Ta2O5 (tantalum(V) oxide) (Pmmn), +1.5% strain along the [001] axis, no transverse cell relaxation by DFT-PBEsol (remark: doubtful) → hole mass (harmonic mean over directions) 2.268 m_e
Nb4AsP3 (C2) by DFT-PBE (remark: doubtful) → density of states within about 0.2 eV of the Fermi level 0.133 states/eV per atom
Mg2HfZrO6 (P4/mmm) by SevenNet-0 (machine-learned potential) (remark: without LO-TO splitting) → top optical phonon 842 cm⁻¹
CoAu2InSb (P3m1) by DFT-PBE → lattice constant a 4.473 Å, lattice constant c 6.203 Å, density 10.65 g/cm³, mean distance to the nearest neighbour 2.745 Å
HfSi (hafnium monosilicide) (Fm-3m) by DFT (r2SCAN) (remark: doubtful: it includes the strain energy of another functional's geometry) → energy relative to the Pnma structure 257.8 meV/atom
MnPd2Ge (Fm-3m), on the lattice of MnCo2Ge by DFT-PBEsol (remark: without LO-TO splitting) → top optical phonon 323 cm⁻¹
ZrPCl (P-4m2) by vdW-DF-cx (remark: without LO-TO splitting) → top optical phonon 334 cm⁻¹
InGaAlP3 (P3m1), P3m1 chemical order, 17% hetero-pairs by PBE+D3(BJ) (remark: doubtful: it includes the strain energy of another functional's geometry) → energy relative to the P3m1 order with 33% unlike pairs -0.461 meV/atom
FeIrNi2 (Pmm2) by PW91 → net moment 1.00 μB per atom
Hg2ClI (I4mm) by LDA (VWN) → hole mass (harmonic mean over directions) 0.786 m_e
ScInN2 (P3m1) by MACE-MPA-0 (machine-learned potential) → volume 15.2 Å³ per atom
SnCdSSe (P4/mmm) by rVV10 → energy of formation -0.51 eV per atom
HfN (hafnium mononitride) (P6_3/mmc), +3.6% [0001] uniaxial strain by revPBE → density of states within about 0.2 eV of the Fermi level 0.313 states/eV per atom, energy relative to the unstrained cell 21.66 meV/atom, uniaxial stress, positive in tension 15.68 GPa
Ga2Al4NAs5 (P3m1) by GFN1-xTB (tight binding) (remark: doubtful: the cell is unstable against strain in DFT) → bulk modulus 67 GPa
beta-gallium(II) sulfide (P6_3/mmc), ε_biax = +1.6% in the (0001) plane by PBE+D3(BJ) → energy relative to the unstrained cell 4.130 meV/atom, mean in-plane stress, positive in tension 2.026 GPa
BaZrGe2 (Pmn2_1), -2% [010] uniaxial strain by rSCAN → calculated band gap 0.00 eV